{"formula": "silver subfluoride (Ag₂F)", "sg": "P3̄m1", "xc": "SevenNet-0 (machine-learned potential)", "shear modulus (VRH average) [GPa]": 18.67, "Young's modulus E in the Hill approximation [GPa]": 52.33, "elastic modulus C11 [GPa]": 103.0, "elastic modulus C12 [GPa]": 67.58, "elastic modulus C13 [GPa]": 80.22, "elastic modulus C33 [GPa]": 168.9}
{"formula": "PtTi₃Si₄", "sg": "P2₁/m", "xc": "PET-MAD-S 1.6 (machine-learned potential)", "shear modulus (VRH average) [GPa]": 59.14, "Young's modulus E in the Hill approximation [GPa]": 156.1}
{"formula": "TaWGeSi₃", "sg": "Cm", "xc": "PET-MAD-S 1.6 (machine-learned potential)", "shear modulus (VRH average) [GPa]": 142.3, "Young's modulus E in the Hill approximation [GPa]": 333.2, "Hill-averaged Poisson ratio": 0.171, "speed of sound (longitudinal, polycrystalline) [km s⁻¹]": 5.950, "S-wave velocity of the polycrystalline material [km s⁻¹]": 3.748, "Debye temperature (elastic) [K]": 506.6}
{"formula": "Sn₃GeSi₈", "sg": "Cm", "xc": "PET-OMAD-S (machine-learned potential)", "shear modulus (VRH average) [GPa]": 37.42, "Young's modulus E in the Hill approximation [GPa]": 95.10}
{"formula": "Ag₂YB₂C", "sg": "I4/mmm", "xc": "PET-OMat-S (machine-learned potential)", "shear modulus (VRH average) [GPa]": 26.55, "Young's modulus E in the Hill approximation [GPa]": 74.52, "elastic modulus C11 [GPa]": 154.1, "elastic modulus C12 [GPa]": 146.6, "elastic modulus C13 [GPa]": 80.45, "elastic modulus C33 [GPa]": 235.0}
{"formula": "InGa₂N₃", "sg": "Immm", "case": "lattice parameters set to Sc₂InN₃ values", "xc": "GGA-PBE", "shear modulus (VRH average) [GPa]": 51.04, "Young's modulus E in the Hill approximation [GPa]": 132.0, "Hill-averaged Poisson ratio": 0.293, "speed of sound (longitudinal, polycrystalline) [km s⁻¹]": 5.063, "S-wave velocity of the polycrystalline material [km s⁻¹]": 2.739, "Debye temperature (elastic) [K]": 396.9}
{"formula": "ordered Sr₀.₅Ca₀.₅O", "sg": "R3̄m", "xc": "DFT-LDA", "shear modulus (VRH average) [GPa]": 76.08, "Young's modulus E in the Hill approximation [GPa]": 187.9, "elastic modulus C11 [GPa]": 212.8, "elastic modulus C12 [GPa]": 66.57, "elastic modulus C13 [GPa]": 72.45}
{"formula": "GePb₃C₃Sn", "sg": "Pm", "xc": "PET-MAD-S 1.6 (machine-learned potential)", "shear modulus (VRH average) [GPa]": 33.98, "Young's modulus E in the Hill approximation [GPa]": 87.57}
{"formula": "Ga₃P₂Sb", "sg": "P3m1", "xc": "r²SCAN", "shear modulus (VRH average) [GPa]": 46.10, "Young's modulus E in the Hill approximation [GPa]": 114.5, "elastic modulus C11 [GPa]": 140.8, "elastic modulus C12 [GPa]": 42.10, "elastic modulus C13 [GPa]": 35.27}
{"formula": "TiWO₄", "sg": "Pmn2₁", "xc": "PET-MAD-S 1.6 (machine-learned potential)", "shear modulus (VRH average) [GPa]": 114.7, "Young's modulus E in the Hill approximation [GPa]": 295.2}
{"formula": "NbZrPb₂O₆", "sg": "Fm3̄m", "xc": "MACE-MPA-0 (machine-learned potential)", "shear modulus (VRH average) [GPa]": 44.47, "Young's modulus E in the Hill approximation [GPa]": 121.9, "elastic modulus C11 [GPa]": 264.8, "elastic modulus C12 [GPa]": 103.8, "elastic modulus C44 [GPa]": 29.23}
{"formula": "AlInCdO₄", "sg": "R3m", "xc": "SevenNet-l3i5 (machine-learned potential)", "shear modulus (VRH average) [GPa]": 39.40, "Young's modulus E in the Hill approximation [GPa]": 108.7, "elastic modulus C11 [GPa]": 202.6, "elastic modulus C12 [GPa]": 111.0, "elastic modulus C13 [GPa]": 117.1, "elastic modulus C33 [GPa]": 276.7}
{"formula": "SiGe", "sg": "P-3m1", "case": "on the lattice of SiSn", "xc": "GGA-PBE", "shear modulus (VRH average) [GPa]": 36.53, "Young's modulus E in the Hill approximation [GPa]": 66.41, "elastic modulus C11 [GPa]": 77.09, "elastic modulus C12 [GPa]": -2.23, "elastic modulus C13 [GPa]": -9.93, "elastic modulus C33 [GPa]": 60.95}
{"formula": "MgLi₃", "sg": "Fm3̄m", "xc": "PET-OMAD-S (machine-learned potential)", "shear modulus (VRH average) [GPa]": 6.86, "Young's modulus E in the Hill approximation [GPa]": 18.33, "elastic modulus C11 [GPa]": 21.20, "elastic modulus C12 [GPa]": 17.32, "elastic modulus C44 [GPa]": 14.82, "Hill-averaged Poisson ratio": 0.336}
{"formula": "Nb₂N₃", "sg": "P3̄m1", "xc": "PET-OMat-S (machine-learned potential)", "shear modulus (VRH average) [GPa]": 166.8, "Young's modulus E in the Hill approximation [GPa]": 421.3, "elastic modulus C11 [GPa]": 505.3, "elastic modulus C12 [GPa]": 192.4, "elastic modulus C13 [GPa]": 150.1, "elastic modulus C33 [GPa]": 681.9}
{"formula": "ordered Cd₀.₅Hg₀.₂₅Zn₀.₂₅Te", "sg": "P3m1", "case": "P3m1 configuration, 30% heteroatomic pairs", "xc": "Stillinger-Weber (force field)", "shear modulus (VRH average) [GPa]": 18.58, "Young's modulus E in the Hill approximation [GPa]": 49.09, "elastic modulus C11 [GPa]": 75.09, "elastic modulus C12 [GPa]": 34.76, "elastic modulus C13 [GPa]": 30.07, "elastic modulus C33 [GPa]": 71.47}
{"formula": "Zn₃SSeTe", "sg": "P3m1", "xc": "PET-OMat-S (machine-learned potential)", "shear modulus (VRH average) [GPa]": 25.77, "Young's modulus E in the Hill approximation [GPa]": 66.51, "elastic modulus C11 [GPa]": 88.14, "elastic modulus C12 [GPa]": 37.68, "elastic modulus C13 [GPa]": 30.19, "elastic modulus C33 [GPa]": 103.9}
{"formula": "TiSiO₄", "sg": "F4̄3m", "xc": "SevenNet-0 (machine-learned potential)", "shear modulus (VRH average) [GPa]": 24.45, "Young's modulus E in the Hill approximation [GPa]": 68.61, "Hill-averaged Poisson ratio": 0.403, "speed of sound (longitudinal, polycrystalline) [km s⁻¹]": 9.002, "S-wave velocity of the polycrystalline material [km s⁻¹]": 3.631, "Debye temperature (elastic) [K]": 444.6}
{"formula": "α-WO₃", "sg": "P4/nmm", "xc": "GGA-PBE", "shear modulus (VRH average) [GPa]": 90.86, "Young's modulus E in the Hill approximation [GPa]": 228.2, "elastic modulus C11 [GPa]": 333.0, "elastic modulus C12 [GPa]": 190.4, "elastic modulus C13 [GPa]": 83.63}
{"formula": "WZrC", "sg": "P3m1", "xc": "SevenNet-0 (machine-learned potential)", "shear modulus (VRH average) [GPa]": 67.11, "Young's modulus E in the Hill approximation [GPa]": 184.4, "elastic modulus C11 [GPa]": 326.4, "elastic modulus C12 [GPa]": 177.2, "elastic modulus C13 [GPa]": 203.7, "elastic modulus C33 [GPa]": 392.0}
{"formula": "CuInS2", "sg": "P63/mmc", "xc": "GGA-PBE", "shear modulus (VRH average) [GPa]": 14.40, "Young's modulus E in the Hill approximation [GPa]": 39.86, "elastic modulus C11 [GPa]": 69.27, "elastic modulus C12 [GPa]": 32.15, "elastic modulus C13 [GPa]": 44.53}
{"formula": "Ir₄CuCoO₈", "sg": "F4̄3m", "xc": "MACE-MPA-0 (machine-learned potential)", "shear modulus (VRH average) [GPa]": 3.94, "Young's modulus E in the Hill approximation [GPa]": 11.71, "elastic modulus C11 [GPa]": 148.3, "elastic modulus C12 [GPa]": 144.8, "elastic modulus C44 [GPa]": 6.69, "Hill-averaged Poisson ratio": 0.487}
{"formula": "Pd3Fe", "sg": "Pm-3m", "case": "on the lattice of Ni3Fe", "xc": "EAM (force field)", "shear modulus (VRH average) [GPa]": 97.69, "Young's modulus E in the Hill approximation [GPa]": 275.2, "elastic modulus C11 [GPa]": 547.9, "elastic modulus C12 [GPa]": 477.0, "elastic modulus C44 [GPa]": 187.1, "Hill-averaged Poisson ratio": 0.408}
{"formula": "InYN₂", "sg": "Pm", "xc": "PET-OMat-S (machine-learned potential)", "shear modulus (VRH average) [GPa]": 82.43, "Young's modulus E in the Hill approximation [GPa]": 209.0, "Hill-averaged Poisson ratio": 0.268, "speed of sound (longitudinal, polycrystalline) [km s⁻¹]": 6.127, "S-wave velocity of the polycrystalline material [km s⁻¹]": 3.450, "Debye temperature (elastic) [K]": 475.4}
{"formula": "Sn₃SSe₂", "sg": "P3̄m1", "xc": "GGA-PBE", "remark": "doubtful", "shear modulus (VRH average) [GPa]": 31.30, "Young's modulus E in the Hill approximation [GPa]": 77.76, "elastic modulus C11 [GPa]": 89.66, "elastic modulus C12 [GPa]": 24.94, "elastic modulus C13 [GPa]": 36.47, "elastic modulus C33 [GPa]": 77.00}
{"formula": "Cs2ZrPCl", "sg": "P-6m2", "xc": "PET-OMat-S (machine-learned potential)", "shear modulus (VRH average) [GPa]": 7.35, "Young's modulus E in the Hill approximation [GPa]": 19.91, "elastic modulus C11 [GPa]": 40.31, "elastic modulus C12 [GPa]": 30.50, "elastic modulus C13 [GPa]": 5.93, "elastic modulus C33 [GPa]": 43.33}
{"formula": "Ga₂ScYN₄", "sg": "R3̄m", "xc": "PET-OMAD-S+D3(BJ) (machine-learned potential)", "shear modulus (VRH average) [GPa]": 78.30, "Young's modulus E in the Hill approximation [GPa]": 208.4, "elastic modulus C11 [GPa]": 372.1, "elastic modulus C12 [GPa]": 158.2, "elastic modulus C13 [GPa]": 104.5, "elastic modulus C33 [GPa]": 374.6}
{"formula": "Ga5N4As", "sg": "I-4m2", "xc": "PET-MAD-S 1.6 (machine-learned potential)", "shear modulus (VRH average) [GPa]": 67.29, "Young's modulus E in the Hill approximation [GPa]": 175.4, "elastic modulus C11 [GPa]": 246.7, "elastic modulus C12 [GPa]": 83.37, "elastic modulus C13 [GPa]": 116.4, "elastic modulus C33 [GPa]": 214.5}
{"formula": "Si₅Ge₇", "sg": "C2", "xc": "GFN1-xTB (tight binding)", "shear modulus (VRH average) [GPa]": 37.89, "Young's modulus E in the Hill approximation [GPa]": 94.26, "Hill-averaged Poisson ratio": 0.244, "calculated Vickers hardness (empirical relation) [GPa]": 5.721, "speed of sound (longitudinal, polycrystalline) [km s⁻¹]": 5.165, "S-wave velocity of the polycrystalline material [km s⁻¹]": 3.006}
{"formula": "Au₃CsS₂", "sg": "P3̄m1", "xc": "MACE-MPA-0 (machine-learned potential)", "shear modulus (VRH average) [GPa]": 3.23, "Young's modulus E in the Hill approximation [GPa]": 8.78, "elastic modulus C11 [GPa]": 15.59, "elastic modulus C12 [GPa]": 9.12, "elastic modulus C13 [GPa]": 7.80, "elastic modulus C33 [GPa]": 13.87}
{"formula": "SnCdSrH₂", "sg": "P3m1", "xc": "r²SCAN", "shear modulus (VRH average) [GPa]": 26.21, "Young's modulus E in the Hill approximation [GPa]": 64.26, "elastic modulus C11 [GPa]": 92.24, "elastic modulus C12 [GPa]": 35.67, "elastic modulus C13 [GPa]": 18.35, "elastic modulus C33 [GPa]": 47.86}
{"formula": "ordered In₀.₅Sc₀.₅N", "sg": "P3m1", "xc": "DFT-LDA", "shear modulus (VRH average) [GPa]": 47.58, "Young's modulus E in the Hill approximation [GPa]": 128.9, "elastic modulus C11 [GPa]": 238.4, "elastic modulus C12 [GPa]": 135.4, "elastic modulus C13 [GPa]": 116.0}